one additional Ar atom incorporated in an amorphous TiN matrix (ensemble average over cells) was studied in r2SCAN (remark: not checked against measurements; the glass itself settled at a site, which makes this unsure; a most stable site has a host atom moved to another place, and a lower one may have been missed; a site's energy may be too low, if the glass itself settled; a learned potential made the glass), where its zero-point correction to the solution energy at the most stable site (from Ar gas) equals 0.04 eV.